Computed values

According to r²SCAN, the (11-20) surface of NiAgCu2 (R3m) (6.6 Å film) has a D(E) averaged from about 0.2 eV below to about 0.2 eV above E<sub>F</sub> of 0.497 states/eV per atom, a spin polarization near the Fermi level of -39.54 % and a largest on-site spin moment of 0.895 μ_B.

At the mBEEF level, CaAuCuGe<sub>2</sub> (I-4m2, No. 119) shows a D(E) averaged from about 0.2 eV below to about 0.2 eV above E<sub>F</sub> of 0.301 states/eV per atom.

At the HSE06 level, YNiP<sub>2</sub> (I-4m2, No. 119) shows a D(E) averaged from about 0.2 eV below to about 0.2 eV above E<sub>F</sub> of 0.249 states/eV per atom and a Fermi-surface average of v<sub>F</sub> of 7.670 10⁵ m/s.

At the PBEsol level, the (100) surface of Fe2ZnAl (I-4m2) (3.6 Å film) shows a D(E) averaged from about 0.2 eV below to about 0.2 eV above E<sub>F</sub> of 0.597 states/eV per atom and a largest on-site spin moment of 1.581 μ_B.

At the PBEsol level, a (100) slab of Co<sub>2</sub>Pd<sub>2</sub>Ni<sub>5</sub> (about 10 Å thick (on the ordered crystal's own axes), with Mn for the outermost Co) shows a D(E) averaged from about 0.2 eV below to about 0.2 eV above E<sub>F</sub> of 1.160 states/eV per atom, a spin polarization near the Fermi level of -64.55 % and a largest on-site spin moment of 3.937 μ_B.

At the rev-vdW-DF2 level, a (10-11) slab of yttrium disilicide (YSi<sub>2</sub>) (about 8 Å thick) (remark: doubtful) shows a D(E) averaged from about 0.2 eV below to about 0.2 eV above E<sub>F</sub> of 0.342 states/eV per atom.

At the PBEsol level, the Mo<sub>3</sub>Cr<sub>4</sub>(110) surface (I4/mmm, No. 139) (8.4 Å film) shows a D(E) averaged from about 0.2 eV below to about 0.2 eV above E<sub>F</sub> of 0.991 states/eV per atom.

At the PBEsol level, the CrRh<sub>3</sub>(11-20) surface (P-6m2, No. 187) (6.6 Å film) shows a D(E) averaged from about 0.2 eV below to about 0.2 eV above E<sub>F</sub> of 1.479 states/eV per atom, a spin polarization near the Fermi level of 12.46 % and a largest on-site spin moment of 1.778 μ_B.

According to PBEsol, a (001) film of Co3PtNi2 (about 10 Å thick, with Cu for the outermost Co) has a D(E) averaged from about 0.2 eV below to about 0.2 eV above E<sub>F</sub> of 1.131 states/eV per atom and a largest on-site spin moment of 1.788 μ_B.

At the WC level, the W<sub>4</sub>B<sub>3</sub>(110) surface (C2/m, No. 12) (11.8 Å film) shows a D(E) averaged from about 0.2 eV below to about 0.2 eV above E<sub>F</sub> of 0.482 states/eV per atom.

At the LDA (VWN) level, the In<sub>3</sub>Sn(111) surface (Pm-3m, No. 221) (13.6 Å film) (remark: doubtful) shows a D(E) averaged from about 0.2 eV below to about 0.2 eV above E<sub>F</sub> of 0.552 states/eV per atom.

According to HSE06, Hf3Co2Zn3 (P-62m) has a D(E) averaged from about 0.2 eV below to about 0.2 eV above E<sub>F</sub> of 0.494 states/eV per atom.

According to PBEsol, the CrIrNi(010) surface (P2<sub>1</sub>/m, No. 11) (10.4 Å film) has a D(E) averaged from about 0.2 eV below to about 0.2 eV above E<sub>F</sub> of 0.982 states/eV per atom.

At the PBEsol level, Ba<sub>2</sub>Al (C2/m, No. 12) shows a D(E) averaged from about 0.2 eV below to about 0.2 eV above E<sub>F</sub> of 1.488 states/eV per atom.

According to optB88-vdW, the YRu<sub>2</sub>CP(100) surface (Cmcm, No. 63) (7.5 Å film) has a D(E) averaged from about 0.2 eV below to about 0.2 eV above E<sub>F</sub> of 0.714 states/eV per atom.

According to r²SCAN, the Ta<sub>8</sub>Co(110) surface (I4/mmm, No. 139) (20.3 Å film) has a D(E) averaged from about 0.2 eV below to about 0.2 eV above E<sub>F</sub> of 0.908 states/eV per atom.

At the PBEsol level, the BaCuMnSe<sub>3</sub>(110) surface (Cmcm, No. 63) (11.4 Å film) shows a D(E) averaged from about 0.2 eV below to about 0.2 eV above E<sub>F</sub> of 0.310 states/eV per atom, a spin polarization near the Fermi level of 96.69 % and a largest on-site spin moment of 3.998 μ_B.

According to r²SCAN-L, the BaIr<sub>4</sub>Ge<sub>6</sub>(001) surface (I-42m, No. 121) (9.0 Å film) has a D(E) averaged from about 0.2 eV below to about 0.2 eV above E<sub>F</sub> of 0.442 states/eV per atom.

According to vdW-DF-cx, the Mg<sub>3</sub>ZnAl<sub>3</sub>Ge<sub>2</sub>(10-10) surface (P-62m, No. 189) (11.7 Å film) (remark: doubtful) has a D(E) averaged from about 0.2 eV below to about 0.2 eV above E<sub>F</sub> of 0.281 states/eV per atom.

According to PBEsol, the V<sub>5</sub>Se<sub>4</sub>(101) surface (I4/m, No. 87) (12.3 Å film) has a D(E) averaged from about 0.2 eV below to about 0.2 eV above E<sub>F</sub> of 0.798 states/eV per atom.

According to PBEsol, RuIr<sub>3</sub>Co (C2/m, No. 12) has a D(E) averaged from about 0.2 eV below to about 0.2 eV above E<sub>F</sub> of 1.027 states/eV per atom, a spin polarization near the Fermi level of -4.09 %, a Hill shear modulus of 164.5 GPa, a Hill-averaged Young's modulus of 424.6 GPa, a largest on-site spin moment of 1.534 μ_B and a Poisson's ratio (Hill) of 0.291.

According to PBEsol, the V<sub>8</sub>Au(101) surface (I4/mmm, No. 139) (8.7 Å film) has a D(E) averaged from about 0.2 eV below to about 0.2 eV above E<sub>F</sub> of 1.411 states/eV per atom.

According to r²SCAN, Sc5Co4Cu (P4/mmm) has a D(E) averaged from about 0.2 eV below to about 0.2 eV above E<sub>F</sub> of 0.439 states/eV per atom.

At the HSE06 level, the MnFe<sub>2</sub>Ga(110) surface (Fm-3m, No. 225) (7.9 Å film) (remark: not the ground state) shows a D(E) averaged from about 0.2 eV below to about 0.2 eV above E<sub>F</sub> of 0.330 states/eV per atom, a spin polarization near the Fermi level of -34.96 % and a largest on-site spin moment of 3.604 μ_B.